Calculated properties

PBEsol on HSE06 geometries run on GaN, Ca(Ga)-S(N) associate, charge +1, spin 1/2, about Cs symmetry, nucleus: Ga with 4 N at 1.90 to 2.02 Å, 2.02 Å from the atom with the most spin (remark: the isotropic part lacks core polarization) finished: ⁶⁹Ga isotropic hyperfine coupling = -43.0 MHz, anisotropic part (A∥ − a_iso)/2 of the ⁶⁹Ga hyperfine interaction = -1.97 MHz
DD-PBE0 on HSE06 geometries run on zinc-blende GaP (space group F-43m), N on P's site next to Si on Ga's site, charge 0, spin 1/2, about Cs symmetry, nucleus: Ga with 1 N at 2.12 Å and 3 P at 2.39 to 2.41 Å, 3.29 Å from the atom with the most spin (remark: probably depends on the cell's size; rough, as it's sensitive to the k-mesh; the isotropic part lacks core polarization) finished: ⁶⁹Ga isotropic hyperfine coupling = 197 MHz, anisotropic part (A∥ − a_iso)/2 of the ⁶⁹Ga hyperfine interaction = 7.82 MHz
r²SCAN on HSE06 geometries run on α-quartz SiO₂, Ga(Si)-Liᵢ associate, charge +1, spin 1/2, about C1 symmetry, nucleus: Ga with 4 O at 1.74 to 1.93 Å and 1 Li at 2.63 Å, part of the defect, 1.93 Å from the atom with the most spin (remark: HSE06, which gave the structure, may spread the hole too far; the isotropic part lacks core polarization; in a test radical the isotropic part was over 25% off the all-electron value) finished: ⁶⁹Ga isotropic hyperfine coupling = -64.2 MHz, anisotropic part (A∥ − a_iso)/2 of the ⁶⁹Ga hyperfine interaction = -1.23 MHz
PBEsol on HSE06 geometries run on rutile GeO₂, Al(Ge)-Ga(Ge) associate, charge -1, spin 1/2, about Cs symmetry, nucleus: Ga with 6 O at 1.89 to 2.05 Å, part of the defect, 2.05 Å from the atom with the most spin (remark: the isotropic part lacks core polarization) finished: ⁶⁹Ga isotropic hyperfine coupling = -35.9 MHz, anisotropic part (A∥ − a_iso)/2 of the ⁶⁹Ga hyperfine interaction = -0.46 MHz
PBEsol on HSE06 geometries run on beta-Ga2O3 (space group C2/m), Re on Ga's site, charge +1, spin 3/2, on the Ga site with 6 O at a mean 2.00 Å, about Cs symmetry, nucleus: Ga with 4 O at 1.82 to 1.85 Å, 3.39 Å from the atom with the most spin, mean of 2 alike (remark: the isotropic part lacks core polarization) finished: ⁶⁹Ga isotropic hyperfine coupling = 22.8 MHz, anisotropic part (A∥ − a_iso)/2 of the ⁶⁹Ga hyperfine interaction = 1.26 MHz
PBEsol on HSE06 geometries run on GaAs, As(Ga)-Ga(As) associate, charge +1, spin 1/2, about Cs symmetry, nucleus: Ga with 4 As at 2.45 to 2.47 Å, 6.17 Å from the atom with the most spin, mean of 2 alike (remark: probably depends on the cell's size; sensitive to the k-mesh; the isotropic part lacks core polarization) finished: ⁶⁹Ga isotropic hyperfine coupling = 15.6 MHz, anisotropic part (A∥ − a_iso)/2 of the ⁶⁹Ga hyperfine interaction = 5.61 MHz
r²SCAN on HSE06 geometries run on cubic In₂O₃, C(O)-Ga(In) associate, charge +3, spin 1/2, on the In site with 6 O at a mean 2.19 Å, about C1 symmetry, nucleus: Ga with 3 O at 1.85 to 1.86 Å and 1 C at 1.91 Å, part of the defect, 3.31 Å from the atom with the most spin (remark: probably depends on the cell's size; the isotropic part lacks core polarization; in a test radical the isotropic part was over 25% off the all-electron value) finished: ⁶⁹Ga isotropic hyperfine coupling = 6.99 MHz, anisotropic part (A∥ − a_iso)/2 of the ⁶⁹Ga hyperfine interaction = 4.58 MHz
HSE06 run on monoclinic ZrO₂, Ga(Zr)-Hf(Zr) associate, charge 0, spin 1/2, about C1 symmetry, nucleus: Ga with 6 O at 1.91 to 2.17 Å, part of the defect, 2.17 Å from the atom with the most spin (remark: a lower, rearranged state exists; the isotropic part lacks core polarization) finished: ⁶⁹Ga isotropic hyperfine coupling = -40.0 MHz, anisotropic part (A∥ − a_iso)/2 of the ⁶⁹Ga hyperfine interaction = -0.72 MHz
DD-PBE0 on HSE06 geometries run on α-Al2O3 (space group R-3c), Ga on Al's site next to Mg on Al's site, charge 0, spin 1/2, about C1 symmetry, nucleus: Ga with 5 O at 1.84 to 2.08 Å, part of the defect, 2.33 Å from the atom with the most spin (remark: the isotropic part lacks core polarization) finished: ⁶⁹Ga isotropic hyperfine coupling = -68.1 MHz, anisotropic part (A∥ − a_iso)/2 of the ⁶⁹Ga hyperfine interaction = 2.14 MHz
PBEsol on HSE06 geometries run on MgO, Ga(Mg)-Ga(Mg) associate, charge +1, spin 1/2, about C2v symmetry, nucleus: Ga with 6 O at 2.03 to 2.04 Å, part of the defect, 3.07 Å from the atom with the most spin (remark: this charge is never the stable one; the isotropic part lacks core polarization) finished: ⁶⁹Ga isotropic hyperfine coupling = 228 MHz, anisotropic part (A∥ − a_iso)/2 of the ⁶⁹Ga hyperfine interaction = -0.11 MHz